pyrite-type MgSe2 [Pa-3] was studied in r2SCAN, where its volume equals 22 Å³/atom.
Within vdW-DF-cx, H2 O6 Sc2 Se1 Y2 [P6<sub>3</sub>/mmc] is found to have a volume of 12 Å³/atom.
Within r2SCAN, Cu7 Se4 [P-43m] is found to have a volume of 17 Å³/atom.
Within r²SCAN+rVV10, Cl3 Pt1 S4 Sb1 Sn1 [P-1] is found to have a volume of 25 Å³/atom.
Within r2SCAN, Ba1 Ir1 Si1 [P2<sub>1</sub>3] is found to have a volume of 24 Å³/atom.
I1 Sb5 Zn4 [I-4] was studied in r²SCAN+rVV10, where its volume equals 30 Å³/atom.
Within r2SCAN, CsGdRu4Si4 [P4/mmm] is found to have a volume of 21 Å³/atom.
Within r²SCAN+rVV10, Sb1 Se3 Y3 [I4<sub>1</sub>32] is found to have a volume of 29 Å³/atom.
Cs2Pd3Te4 [Fmmm] was studied in r²SCAN+rVV10, where its volume equals 33 Å³/atom.
Within r2SCAN, La4 O13 Si4 [P2<sub>1</sub>] is found to have a volume of 15 Å³/atom.
Ni3SnBi2 [P63/mmc] was studied in r2SCAN, where its volume equals 20 Å³/atom.
CuPS [Pnma] was studied in r2SCAN, where its volume equals 17 Å³/atom.